{"compound": "RuCu5", "space_group": "R32", "method": "PET-OMAD-S (machine-learned potential)", "bulk modulus [GPa]": 180}
{"compound": "BeCdSn2P4", "space_group": "I-4", "method": "PET-OMat-S (machine-learned potential)", "bulk modulus [GPa]": 64}
{"compound": "Ni2Cu3Al2", "space_group": "C2/m", "method": "DFT-PBEsol", "bulk modulus [GPa]": 167}
{"compound": "TiSn2S6", "space_group": "P-31m", "method": "HSE06+D3(BJ)", "bulk modulus [GPa]": 44}
{"compound": "Zr4PdAu", "space_group": "Cmmm", "method": "SevenNet-l3i5 (machine-learned potential)", "bulk modulus [GPa]": 114}
{"compound": "LaMo2Si2C", "space_group": "P4/mmm", "method": "DFT-HSE06", "bulk modulus [GPa]": 184}
{"compound": "Sc2Cd", "space_group": "P6_3/mmc", "method": "SevenNet-l3i5 (machine-learned potential)", "bulk modulus [GPa]": 55}
{"compound": "Ta4W3", "space_group": "I4/mmm", "method": "DFT-PBEsol", "bulk modulus [GPa]": 252}
{"compound": "Mg3InN", "space_group": "Pm-3m", "method": "DFT-PBEsol", "bulk modulus [GPa]": 74}
{"compound": "TiVGaAl", "space_group": "Pmmm", "method": "HISS", "bulk modulus [GPa]": 138}
{"compound": "Ca3Zn3BiSb2H3", "space_group": "R3", "method": "DFT-PBEsol", "bulk modulus [GPa]": 49}
{"compound": "ordered Ba0.25Ca0.75S", "space_group": "P4/mmm", "method": "CAM-B3LYP+SOC", "bulk modulus [GPa]": 54}